We ran transition-state theory on HSE06-D3(BJ)//r2SCAN+rVV10 on MoO2Br2 adsorbed on methyl-terminated amorphous SiO<sub>2</sub> with residual OH (2.8 Si-CH<sub>3</sub> and 1.4 OH per nm²), a model of SiOCH (10 Pa gas pressure, 1.45 nm² cell) (remark: not checked against measurements; one patch of a glass that a learned potential made; the slab may have a lower form) and found that its log10 of the equilibrium fractional coverage by the intact molecule at 250 °C, ignoring reactions is -5.3.

When gaseous Co(tBu-dad) (name: (1,4-di-tert-butyl-1,4-diazabutadiene)cobalt) is calculated with ωB97M-V//ωB97X-D3(BJ) (remark: not checked against measurements; a ground state's spin is unsure; not a one-electron transition, so may not be a spectrum's first strong band), the vertical EA is 0.50 eV.

We ran RPBE//rev-vdW-DF2 on the dissociation of SiH<sub>2</sub>OC(CH<sub>3</sub>)(CHC(CH<sub>3</sub>)(O))* into SiHOC(CH<sub>3</sub>)(CHC(CH<sub>3</sub>)(O))* and H* on Si-terminated RhSi(011) (MnP structure, b < a < c setting) (remark: not checked against measurements) and found that its reaction energy with each species adsorbed separately is -0.26 eV.

We ran r2SCAN+rVV10 on wurtzite Al<sub>0.83</sub>Sc<sub>0.17</sub>N containing 16.7 at.% gallium relative to total cations (0 GPa, Al<sub>32</sub>Sc<sub>8</sub>Ga<sub>8</sub>N<sub>48</sub> quasirandom supercell, single configuration) and found that its effective CN of Al is 4.0, its mean bond length at Al sites is 1.898 Å, its effective CN of Ga is 4.0, its mean bond length at Ga sites is 1.953 Å, its effective CN of Sc is 4.0 and its mean bond length at Sc sites is 2.065 Å.